{"compound": "CdIn2GeAs4", "space_group": "I-42m", "method": "HSE06 hybrid DFT", "calculated minimum vertical gap between the valence and conduction bands [eV]": 0.47}
{"compound": "Ti₄TaAl₃", "space_group": "I4/mcm", "system": "(210) face", "method": "r2SCAN meta-GGA", "γ_surf [J/m²]": 2.05}